Simulation summary

Compound	Case	Functional	ZPE correction [eV]
gaseous Se(NMe2)⁻	singlet, anion of: (dimethylamido)selenium	ωB97X-D3(BJ)	2.221